First-principles data

[ωB97M-V//ωB97X-D3(BJ)] gas-phase dissociative electron attachment e⁻ + Ti(NHtBu)(OMe)3 → Ti(NHtBu)(OMe)2⁻ + OCH3 (remark: not checked against measurements; a ground state's spin is unsure): 0 K thermochemical threshold energy = 3.89 eV
[PBEsol with a finer k-mesh on r²SCAN+rVV10 geometries] ferroelectric Pca2_1 Hf0.5Zr0.5O2(001) film sandwiched between O-terminated RuO2(100) electrodes under short-circuit conditions, 8 cation planes thick, ordered alloy, rutile RuO2 strained to fit the film, abrupt single-domain model, polarization counted from cubic fluorite, with 1/2 N added for each outermost cation at its top interface, at the bottom electrode (remark: the same calculation in r2SCAN+rVV10 missed its lab check; sensitive to spin; includes any change in the interface's bonding): ferroelectric modulation of the electron barrier height (polarisation away from minus towards the electrode) = 1.48 eV
[DFT (PBEsol)] CoSi (P213), randomly placed Si vacancies, 6.2 per 100 lattice sites, or 12% of the Si sites, begun with parallel moments (remark: not fully relaxed): root-mean-square displacement of atoms from their ideal lattice positions = 0.07 Å, maximum principal strain of any cell against the equal-volume ideal crystal, uncertainty up to 2 percentage points = 0.2 %
[r²SCAN on r²SCAN+rVV10 geometries] β-Si3N4(0001) slab with 6.0 F and 6.0 NH per nm² on its surface, surface F atom (bonded to Hf of the adsorbate; accepting 2 H bonds from N; 0.7 Å above the adsorbate-free surface's top heavy atom) beside reacted HfCp2Me2 (split into C11H13FHf (with F from the slab, with no bond to the surface) and CH3 (on Si)), adsorbed at a surface density of 0.67 × 10¹⁴ per cm² (remark: other products may be lower): initial-state Bader charge of F (no core hole) = -0.73 e, Bader charge of F with the core hole (hole charge included) = 0.01 e
[HSE06 at r²SCAN's lattice] wurtzite ZnO (P63mc), Na–Al complex (Na_Zn–Al_Zn), charge 0, C1 symmetry, local vibrational mode: the 3rd highest of 7 (remark: its lab check passed, but had no case like this): wave number within the harmonic approximation = 682 cm-1
[DLPNO-CCSD(T)/CBS//B3LYP-D4 plus ωB97M-V/SMD solvation] wet-etch reaction in which HF in water breaks the Si-Si bond of silicon modeled as a SiH(SiH3)2-SiH3 cluster, associative pathway, 4 additional explicit waters, etchant concentration 1 mol/L (remark: this method missed its lab check): relative Gibbs energy of the pre-reactive complex (25 °C, separated reactants as zero) = 33.9 kJ mol⁻¹, Gibbs energy change at 25 °C on going from the separated reactants to transition state 1 (Si-F formation accompanied by 2 H transfers) = 101.8 kJ mol⁻¹, G(adduct intermediate) − G(separated reactants) at 25 °C = 98.3 kJ mol⁻¹, free energy of the second transition state (Si–Si bond breaking with hydrogen transfer) with respect to the isolated reactants at 25 °C = 135.9 kJ mol⁻¹, free energy of the product complex with respect to the isolated reactants at 25 °C = -29.1 kJ mol⁻¹
[r2SCAN meta-GGA] B grain-boundary diffusion in fcc Cu along the Σ5 (310)[001] symmetric tilt boundary (remark: this method missed its lab check): substitutional B energy relative to the most stable B site there = 0.80 eV, ΔE(B_i) relative to the most stable B state there = 0.00 eV
[B3LYP-D4/C-PCM] aqueous cleavage of the Si-O bond of Si(OH)3-OPO(OH)2 (a cluster model of phosphosilicate glass) by HO2⁻ (keeping its O-O bond), associative pathway, 3 additional explicit waters, etchant concentration 1 mol/L (remark: this method missed its lab check): increase in Gibbs energy at 25 °C across the pair of points setting the barrier in ωB97M-V = 71.7 kJ mol⁻¹
[ωB97M-V/SMD//B3LYP-D4] aqueous Si-O scission with H2PO4⁻ as the etching species (Si(OSiH3)2(OH)-OH cluster for SiO2), associative pathway, 3 additional explicit waters, etchant concentration 1 mol/L (remark: this method missed its lab check; the change with temperature is unreliable): maximum Gibbs energy rise from the reactants or any minimum to a later transition state at 80 °C = 58.6 kJ mol⁻¹, log10 k (Eyring, per bond, k in s⁻¹, 80 °C, 1 M etchant) = 4.2, maximum Gibbs energy rise from the reactants or any minimum to a later transition state at 160 °C = 75.3 kJ mol⁻¹, log10 k (Eyring, per bond, k in s⁻¹, 160 °C, 1 M etchant) = 3.9
[PW6B95-D3(BJ)//ωB97X-D3(BJ)] protolytic ligand substitution of IrCl(CO)3(g) with HN(CH3)2(g) that produces Ir(N(CH3)2)(CO)3(g) and releases HCl(g) (remark: the same calculation in ωB97M-V missed its lab check on transition metals' reaction enthalpies): H(products) − H(reactants) at 298 K = 95.1 kJ mol⁻¹
[transition-state theory on HSE06-D3(BJ)//r²SCAN+rVV10 with a CCSD(T) cluster correction] hydrogen-terminated 4H-SiC(0001) with one Si-H bond per top-layer Si atom, etch step (*C)3Si• + BCl3(g) → (*C)3SiCl + BCl2(g) (the dangling bond taking Cl from BCl3), A_cell = 0.98 nm² (remark: this method missed its lab check on barriers; on the hexagonally stacked one of this polytype's two terraces; semilocal DFT tends to lower or remove radicals' barriers): log10 of the reaction rate per free site in s⁻¹ from the gas phase at 1 Torr and 25 °C = -5.3, log10 of the reaction rate per free site in s⁻¹ from the gas phase at 1 Torr and 250 °C = -2.2, log10 of the reaction rate per free site in s⁻¹ from the gas phase at 1 Torr and 600 °C = -0.3, log10 of the forward rate constant (s⁻¹) at 25 °C, starting from the adsorbed reactant = -0.2, log10 of the forward rate constant (s⁻¹) at 250 °C, starting from the adsorbed reactant = 5.2, log10 of the forward rate constant (s⁻¹) at 600 °C, starting from the adsorbed reactant = 8.0
[ωB97M-V//r²SCAN+rVV10] GaF3(01-12) at its sixfold site, reaction Ga* + F* + H(Me2amd)(g) → Ga(Me2amd)* + HF(g) (Me2amd = N,N'-dimethylacetamidinate) at a top Ga atom (originally bonded to 6 F), 2.01 nm² cell (remark: not checked against measurements): energy of reaction for ligand uptake = -1.61 eV